DFT results

| compound | symmetry | theory | ΔH_mix relative to SiO2 (P3221) and GeO2 (P3221) [meV atom⁻¹] |
|---|---|---|---|
| Si2GeO6 | No. 5 | LDA | 9.795 |